Calculated properties

| Compound | Space group | Case | Method | Remark | Result |
|---|---|---|---|---|---|
| Li3PrSb2 | P-3m1, trigonal | holes in the valence band | HSE06 hybrid DFT | - | thermopower S with 1e+18 carriers/cm³ at 600 K -6 uV/K; thermopower S with 1e+19 carriers/cm³ at 600 K 63 uV/K; thermopower S with 1e+20 carriers/cm³ at 600 K 105 uV/K |
| CaO4U | R-3m, rhombohedral | - | r2SCAN meta-GGA | - | √⟨u²⟩ per Cartesian component for Ca at 0 K 0.046 angstrom; √⟨u²⟩ per Cartesian component for U at 0 K 0.025 angstrom; √⟨u²⟩ per Cartesian component for O at 0 K 0.055 angstrom |
| Ga2Mg3Se6 | R3, rhombohedral | - | r2SCAN meta-GGA | - | n (E ⊥ c) 2.293; nc 2.277 |
| AgO12P3Ti2 | R-3c, rhombohedral | holes in the valence band | r2SCAN + spin-orbit coupling | - | maximum power factor per unit relaxation time (PF/τ) at 300 K 8.6 ×10¹⁰ W/(m K² s); maximum power factor per unit relaxation time (PF/τ) at 600 K 12 ×10¹⁰ W/(m K² s); maximum power factor per unit relaxation time (PF/τ) at 900 K 11 ×10¹⁰ W/(m K² s) |
| BiIn2S4 | P4/nnc, tetragonal | - | r2SCAN+rVV10 | - | √⟨u²⟩ per Cartesian component for Bi at 0 K 0.038 angstrom; √⟨u²⟩ per Cartesian component for In at 0 K 0.045 angstrom; √⟨u²⟩ per Cartesian component for S at 0 K 0.056 angstrom |
| In2O7P2 | P21/c, monoclinic | holes in the valence band | HSE06 + spin-orbit coupling | The holes are so heavy that they may hop rather than move in bands, which the calculation assumes | thermopower S with 1e+18 carriers/cm³ at 900 K 801 uV/K; thermopower S with 1e+19 carriers/cm³ at 900 K 603 uV/K; thermopower S with 1e+20 carriers/cm³ at 900 K 404 uV/K; thermopower S with 1e+21 carriers/cm³ at 900 K 207 uV/K |
| Cu2MgSiS4 | I-42m | - | r2SCAN meta-GGA | signs depend on the cell's orientation | piezoelectric constant e14 -0.18 C/m2; piezoelectric constant e36 -0.31 C/m2 |
| Ag2GeO3 | P212121, orthorhombic | temp. 300 K | r2SCAN meta-GGA | - | lattice thermal conductivity along the a axis within a single 100 nm grain 1.4 W/m-K; κL along b in a single 100 nm grain 1.0 W/m-K; intragranular κ_lat along the c axis (grain size 100 nm) 1.2 W/m-K |